GaAlBi2 (space group R3m) | r²SCAN | density of states N(E) averaged over approximately EF ± 0.2 eV 0.025 states/eV per atom
CdSiN2 (space group I-42d), -1.2% biaxial strain in the (001) plane | DFT-LDA | softest optical mode frequency at q = 0 (negative if unstable) 129.2 1/cm | mean high-frequency relative permittivity 5.679 | mean long-wavelength refractive index 2.383 | birefringence n∥ − n⊥ relative to the optic axis -0.071
TaS2 (space group R-3m), (0001) plane strained biaxially by -1.6% | HSE06+D3(BJ) | softest optical mode frequency at q = 0 (negative if unstable) 246.2 1/cm
Zr2MoCu (space group P4/mmm) | r2SCAN+SOC | formation energy per atom -0.10 eV/atom